compound, symmetry, case, theory, remark, result
Ti(CH3NCH2) on the mixed silicon/titanium-terminated Ti5Si3 (0001) surface, -, -, r²SCAN+rVV10//rev-vdW-DF2, "the same calculation in rev-vdW-DF2 missed its lab check; run without spin, with rev-vdW-DF2's change with spin added", "formation energy relative to Ti(s), CH4(g), NH3(g) and H2(g) 0.20 eV"
amorphous indium gallium zinc oxide with an atomic ratio of In:Ga:Zn = 2:3:1, -, metal with a share of the trapped electrons at an O vacancy holding one H (charge -1; with two electrons trapped on metals), LAK ΔSCF on r²SCAN geometries, not checked against measurements; a learned potential made the glass; most sites may ionize in a larger cell; some sites include a lasting rearrangement of the glass; most sites are probably less stable than at charge +1, 1-sigma scatter of the In 3d core-electron binding energy shift (ΔCEBE) across 5 sites where the atom concerned is indium 0.37 eV
diamond cubic Si, Fd-3m, "Y on Si's site, charge +1, Y relaxed off the site, no free-carrier scattering", HSE06 (partly with r²SCAN force constants) + T-matrix and Boltzmann transport, "the same calculation in r2SCAN missed its lab check on dopants that give free carriers; rough, as it's largely extrapolated to long waves; rough, as its electronic state depends on the k-points", lattice thermal conductivity (LTC) with 1 × 10^21 defects/cm^3 at T = 300 K 18.8 W/m·K
sapphire (Al2O3), -, "H_i-Zr_Al, charge -1, C3 symmetry, local vibrational mode: the highest of 2, mainly a stretch of Zr-H", r2SCAN, -, Δω_harm (H→D at the defect) -667.5 cm-1; H/D wavenumber ratio in the harmonic approximation on deuteration of the defect 1.404
an O vacancy holding one H in amorphous In-Ga-Zn oxide (In:Ga:Zn = 1:2:1), -, -, HSE06, a learned potential made the glass; not checked against measurements; in r2SCAN it would probably ionise first at some sites, "std. dev. over sites of the lowest single-hop barrier, H from metal to hydroxyl, charge +1 0.29 eV; standard deviation among sites of the lowest barrier to a single H jump between cations, q = +1 0.45 eV"
gaseous CHCl3, -, name: trichloromethane, r²SCAN-D4//ωB97X-D3(BJ), this method's mean absolute error is over its lab check's limit, vertical ionization energy 10.82 eV
SiC on the mixed cobalt/silicon-terminated CoSi (100) surface, -, -, rev-vdW-DF2, -, total net Bader charge summed over the adsorbate atoms -1.32 e; work function shift on adsorption at 1 adsorbate per 1.17 nm² 0.02 eV; wavenumber of the stiffest harmonic adsorbate mode 828 cm-1
amorphous SiO2 with 4.1×10¹⁴ OH/cm², -, "reaction Ru(tmm)(CO)3 → Ru(tmm)(CO)2* + CO (Ru(tmm)(CO)3 = tricarbonyl(trimethylenemethane)ruthenium) at a full inhibitor layer of CF3COOH (bound by CF3COOH + OH* → C2O2F3* + H2O; 3.4 per nm²), 1.45 nm² supercell", r²SCAN+rVV10, not checked against measurements; an unconfirmed saddle; one patch of a glass that a learned potential made; the slab has a lower form, "transition-state energy relative to the separated reactants 1.64 eV; Ea from the adsorbed state 2.28 eV; TS energy on the inhibited surface relative to that on the uninhibited surface, each at its best site 0.61 eV"
amorphous Si3N4 with 4.3 NH2 and 4.3 NH per nm², -, "acetic acid adsorbed, 1.16 nm² cell", rev-vdW-DF2//r²SCAN+rVV10, not checked against measurements; one patch of a glass that a learned potential made; the slab has a lower form, ΔE_ads for the molecularly adsorbed state (negative = stable) -0.93 eV
amorphous indium gallium zinc oxide with an atomic ratio of In:Ga:Zn = 4:1:1, -, "H atom (of a hydroxyl; nearest O at 0.978 and 1.96 Å; its O has In at 2.13 Å (which has 5 O), In at 2.25 Å (6 O), In at 2.53 Å (6 O)) at interstitial H (charge +1; as a hydroxyl; nearest metals In at 2.4 Å, In at 2.6 Å, In at 2.7 Å, Zn at 2.7 Å and In at 3.1 Å)", LAK on r²SCAN geometries, "such values missed their lab check, which had only other elements; a learned potential made the glass", ²H quadrupole coupling constant C_Q 0.258 MHz; η (EFG) 0.04
first intermediate in the aqueous cleavage of the Si-Si bond of SiH2(OH)-SiH2PH2 (a cluster model of phosphorus-doped silicon) by F⁻, -, "3 further explicit waters, etchant at 1 mol/L, associative path; at this point: adduct", B3LYP-D4/C-PCM, -, Si–Si(leaving group) distance 2.363 Å; d(Si–F) of the new bond 1.892 Å; new bond–leaving group bond angle 84 °
clean TiN(100), -, "reaction SiH2I2 → SiH2I* + I* at a full inhibitor layer of butanethiol (bound by BuSH → C4H9S* + ½ H2; 5.6 per nm²), less one molecule per cell,, 1.78 nm² supercell", r²SCAN+rVV10, not checked against measurements; the reference layer relaxed to a lower form; the top may be a constrained point on the way into the layer, transition-state energy relative to the separated reactants -0.03 eV
"O-deficient antipolar orthorhombic (Pbca) HfO2 with 1.56% of the O sites vacant, uncompensated", -, "lattice-matched to the (111) plane of the polar phase at +2% biaxial strain, in its own lowest-energy orientation, Hf32O63 supercell", r2SCAN, not checked against measurements, shortest axis of the pseudocubic unit cell 5.060 Å; intermediate edge length of the pseudocubic cell 5.091 Å; maximum pseudocubic lattice parameter 5.276 Å
Rh(CH2CHCH2)3/CH3OH thermal ALD process for Rh on Rh(111), -, "doses: 10 Pa for 2 s then 100 Pa for 10 s, with 5 s purges", a mean-field microkinetic model on r²SCAN+rVV10//rev-vdW-DF2 (worse than guessing on published processes), "this model missed its lab check; the model has no sink for the precursor's carbon, so any that stays limits growth; the slab's lower magnetic state isn't used; no growth of Rh, with solid C favoured; that may be false, as this functional puts deposition too far uphill", net number of Rh atoms deposited per unit area per cycle at 100 °C 0.00 atoms/nm²; net number of Rh atoms deposited per unit area per cycle at 200 °C 0.00 atoms/nm²; net number of Rh atoms deposited per unit area per cycle at 300 °C 0.00 atoms/nm²; net number of Rh atoms deposited per unit area per cycle at 400 °C 0.016 atoms/nm²
amorphous In-Ga-Zn oxide (In:Ga:Zn = 5:1:6), -, "O atom (bonded to 2 In and 2 Zn at 1.91 to 2.30 Å), defect-free, quenched sample 2", LAK on r²SCAN geometries, such values missed their lab check; a learned potential made the glass, ¹⁷O quadrupole coupling C_Q (eQV_zz/h) 2.99 MHz
the gas-phase dissociative electron attachment e⁻ + MoMeCl4 → MoCl4⁻ + CH3, -, -, PBE0-D3(BJ)//ωB97X-D3(BJ), not checked against measurements, thermodynamic energy threshold E_thr at 0 K -1.73 eV
Si_Al at the NiAl(110)//Ru(0001) CSL interface, -, "0.93 nm² of interface per solute atom, supercell with 8:15 surface cells, rotation angle 30°, in-plane strains in Ru of -0.2% and -2.2%", PBEsol, "the same calculation in r2SCAN missed its lab check; an idealized interface, with no sites tried inside the Ru; the conductor would break within itself first", "solute-induced change in the work of separation per solute atom in the Rice-Wang model, solute on the NiAl side after fracture (negative = embrittling) -0.01 eV"
"1,2,4-triazole adsorbed on bare β-Mo2N(001)", -, molecularly adsorbed at 0.69 per nm², rev-vdW-DF2, "the same calculation in r2SCAN+rVV10 missed its lab check; the surface is metastable, as it has a lower form", "adsorption energy, negative when adsorption is favourable -1.96 eV"
SiClCH3(ads) → CH3(ads) + SiCl(ads) on mixed-terminated (Ni/Si) NiSi(111), -, -, harmonic transition-state theory on RPBE//rev-vdW-DF2, -, "log10 k_fwd (s⁻¹) at 200 °C -0.8; log10 k_fwd (s⁻¹) at 300 °C 1.5; log10 k_fwd (s⁻¹) at 400 °C 3.1; lg(k_rev/s⁻¹) at 300 °C, site-normalised, unit coverages -4.7"
bimolecular oxidative-addition reaction between RhH(CO)3(g) and HI(g) producing RhH2I(CO)3(g), -, -, transition-state theory with Eckart tunneling on r²SCAN-D4//ωB97X-D3(BJ), "the same calculation in ωB97M-V missed its lab check on rates; part of the path wasn't followed, so the barrier may be higher; overstated, as the saddle lies below the reactants; may be far slower at low pressure", decadic logarithm of the reaction rate constant in cm³ per molecule per second at 100 °C in the high-pressure limit -9.8; decadic logarithm of the reaction rate constant in cm³ per molecule per second at 200 °C in the high-pressure limit -10.3; decadic logarithm of the reaction rate constant in cm³ per molecule per second at 300 °C in the high-pressure limit -10.7; decadic logarithm of the reaction rate constant in cm³ per molecule per second at 400 °C in the high-pressure limit -11.1
Al2O3/In0.5Ga0.5As(001) stack (cation-terminated substrate), -, In atom (bonded to 3 O at 2.09 to 2.35 Å and 2 As at 2.66 to 2.84 Å; 0.2 Å into the In0.5Ga0.5As from the interface) in a stack, PBEsol ΔSCF on HSE06 geometries, atoms' shifts narrowly missed their lab check; one small model of the interface; the alloy is an ordered stand-in, In 3d chemical shift from the average binding energy in the bulk-like region of the In0.5Ga0.5As 0.22 eV; initial-state (IS) term of the In 3d core-level shift (CLS) with the mean line inside the In0.5Ga0.5As set to zero -0.15 eV; final-state term of ΔEB(In 3d) relative to the mean line in the In0.5Ga0.5As interior 0.37 eV
Ge, Fd-3m, "lattice Ge atom given an initial recoil energy, E_PKA = 17.2 eV, single run, coordination 4 Ge, 144-atom box, 0 K, recoil angle ≈3° to [100] and 52° to a PKA-to-neighbor bond vector, impact parameter b = 1.9 Å for Ge 1.5 Å ahead", r²SCAN molecular dynamics, -, PKA displacement magnitude Δr(t = 6.33 fs) 0.42 Å; PKA displacement magnitude Δr(t = 8.05 fs) 0.54 Å; PKA displacement magnitude Δr(t = 11.58 fs) 0.76 Å; PKA displacement magnitude Δr(t = 19.16 fs) 1.20 Å; PKA displacement magnitude Δr(t = 27.49 fs) 1.65 Å; PKA displacement magnitude Δr(t = 40.62 fs) 2.32 Å
4H-SiC, -, "B_Si center, 4H polytype, charge 0, spin 1/2, on the hexagonal site of Si, about Cs symmetry, nucleus: Si with 4 C at 1.86 to 1.89 Å, 1.86 Å from the atom with the most spin, mean of 2 alike", r²SCAN on HSE06 geometries, the isotropic part lacks core polarization, Fermi-contact hyperfine coupling a for silicon-29 26.2 MHz; axial component b of the ²⁹Si hyperfine tensor (A∥ = a + 2b) 0.63 MHz
tetragonal P42/nmc Hf0.5Zr0.5O2 with Be substituting 6.25% of the cation sites and charge-compensating vacancies on 3.12% of the O sites, -, "fully relaxed Hf15Zr15Be2O62 supercell, one special quasi-random structure", r2SCAN, "not checked against measurements; the tetragonal cell is distorted, and is tetragonal only on average", tr(ε∞)/3 4.67
amorphous InGaZnO4 generated with a cooling rate of 270 K/ps, -, "O vacancy holding one H (charge 0; as H on metal; the missing O was bonded to 2 In and 2 Zn; nearest metals Zn at 1.9 Å, In at 2.0 Å, In at 2.5 Å, Zn at 2.8 Å and In at 3.5 Å)", HSE06, not checked against measurements; a learned potential made the glass, energy above the average of the two neighbouring charge states (positive values indicate a form that is never stable) 0.98 eV
amorphous indium gallium zinc oxide with an atomic ratio of In:Ga:Zn = 2:1:3, -, "O atom (bonded to 3 In and 2 Zn; 2.66 Å from the defect) at interstitial H (charge -1; as H on metal; nearest metals In at 1.8 Å, In at 2.5 Å, In at 2.9 Å, In at 3.2 Å and Zn at 3.3 Å)", LAK on r²SCAN geometries, such values missed their lab check; a learned potential made the glass; usually not the lowest form at this charge, ¹⁷O quadrupole coupling C_Q (eQV_zz/h) 1.34 MHz
aqueous reaction of NH3 with Si(NH2)3–N(SiH3)2 (a molecular model of silicon nitride) to cleave the Si–N linkage, -, "explicit solvation by 3 further H2O, 1 mol dm⁻³ etchant, by an associative mechanism", r²SCAN-D4/SMD//B3LYP-D4, this method missed its lab check, "reactant-complex free energy at 25 °C, referenced to the free reactants 16.7 kJ mol⁻¹; relative Gibbs energy of TS1 (Si-O bond forming and H transfer, 25 °C, separated reactants taken as zero) 83.6 kJ mol⁻¹; Gibbs energy change from the separated reactants to the first intermediate (adduct) at 25 °C -1.2 kJ mol⁻¹; G(INT2, adduct) − G(separated reactants) at 25 °C 58.9 kJ mol⁻¹; relative Gibbs energy of TS3 (Si-N scission and H transfer, 25 °C, separated reactants = 0) 105.0 kJ mol⁻¹; Gibbs free energy of the product complex relative to the separated reactants at 25 °C 13.6 kJ mol⁻¹"
amorphous indium gallium zinc oxide with an atomic ratio of In:Ga:Zn = 1:3:2, -, "O atom (bonded to 1 In, 1 Ga and 2 Zn; 2.46 Å from the defect) at an O vacancy holding one H (charge +1; as H on metal; the missing O was bonded to 3 Ga and 1 Zn; nearest metals Ga at 1.8 Å, Ga at 2.2 Å, Ga at 2.3 Å, Zn at 2.3 Å and Ga at 2.9 Å)", r2SCAN, "not checked against measurements; a learned potential made the glass; without the cell's charged background, about 0.2 eV higher per unit of positive charge; with the core hole its sign may differ", "O 1s binding energy shift in the initial-state approximation, relative to the O mean in the pristine film 0.24 eV; change in the atom's initial-state O 1s binding energy on introducing the defect 0.27 eV"
Pd2Si(10-10) slab, P-62m, outer planes as cut: Pd/Pd2Si/Pd/Si at depths of 0.0/1.5/3.0/3.4 Å, r²SCAN+rVV10//rev-vdW-DF2, not checked against measurements, E_surf (at mid-range chemical potentials) 2.1 J/m²
amorphous In-Ga-Zn oxide (In:Ga:Zn = 1:1:2), -, "In atom (bonded to 5 O and 1 H; to 5 O without the defect; 1.90 Å from the defect) at interstitial H (charge -1; as H on metal; nearest metals Zn at 1.7 Å, In at 1.9 Å, Zn at 2.3 Å, Zn at 2.9 Å and Ga at 3.1 Å)", LAK on r²SCAN geometries, "such values missed their lab check, which had only other elements; a learned potential made the glass; usually not the lowest form at this charge; includes a lasting rearrangement of the glass", indium-115 quadrupolar coupling C_Q -169 MHz
monoclinic HfO2, -, "H_i-N_O, charge +2, on the O site with 3 Hf at 2.04 to 2.14 Å, atom: O with 1 N at 1.49 Å and 3 Hf at 2.21 to 2.26 Å, 1.5 Å from the defect", r²SCAN ΔSCF, such values missed their lab check, oxygen 1s core-electron binding energy minus its value at the same site in the defect-free lattice 2.92 eV; O 1s core-level shift with respect to the site-averaged pristine bulk value 2.68 eV; initial-state O 1s binding-energy shift with respect to the corresponding site in the pristine crystal 2.81 eV; final-state contribution to the O 1s core-level shift relative to the same site in the perfect crystal 0.11 eV
dissociative electron attachment to gas-phase IrH(CO) yielding H⁻ and Ir(CO), -, -, PBE0-D3(BJ)//ωB97X-D3(BJ), "not checked against measurements; includes a large, rough spin-orbit shift", thermodynamic energy threshold E_thr at 0 K 2.11 eV